Calculated properties

We ran HSE06 on r²SCAN geometries on an O atom (bonded to 3 In and 1 Ga; 2.50 Å from the defect) at interstitial H (charge -1; as H on metal; nearest metals Ga at 1.6 Å, Zn at 2.4 Å, Zn at 2.4 Å, Zn at 2.8 Å and In at 3.0 Å) in low-density amorphous InGaZnO4 (5.24 g/cm³) (remark: such values missed their lab check; a learned potential made the glass; usually not the lowest form at this charge) and found that its ¹⁷O C_Q is -1.57 MHz.